First-principles data

| crystal | space group | system | theory | remark | result |
|---|---|---|---|---|---|
| K2ZnGe2O6 | C2221 | (111) surface | r2SCAN | - | E_surf 0.80 J/m2 |
| VCu2CsSe4 | Ama2, orthorhombic | (010)-oriented surface | r2SCAN | - | E_surf 0.13 J/m2 |
| La2SbI2 | R-3m, rhombohedral | (0001)-oriented surface | r2SCAN+rVV10 | - | work function Φ 3.94 eV |
| Ga3CoHoGe | I4mm, tetragonal | - | PBEsol | - | theoretical density 8.37 g/cc; decomposition energy (negative if stable) 17 meV/atom; DOS at E_F 0.27 per eV per atom |
| Ag8Se | I4/mmm, tetragonal | (301)-oriented surface | r2SCAN | - | work function Φ 4.53 eV |
| Y4Ge2N | I4/mmm, tetragonal | - | r2SCAN | - | γ (most stable face and termination) 0.87 J/m2; work function Φ for the most stable facet and termination 2.69 eV |
| Pt7Ho | Fm-3m, cubic | (110)-oriented surface | r2SCAN | - | E_surf 1.76 J/m2 |
| IrNi4 | I4/m, tetragonal | (121)-oriented surface | r2SCAN | on (121), O next to Ni, H to Ir | r2SCAN H2O* dissociation barrier 0.77 eV; kinetic barrier to dissociative adsorption of H2O gas with the r2SCAN meta-GGA 0.26 eV; energy of dissociatively adsorbed H2O with adjacent fragments, using the r²SCAN functional -0.91 eV; r2SCAN TS energy for H2O dissociation relative to the gas-phase molecule and clean surface 0.263 eV |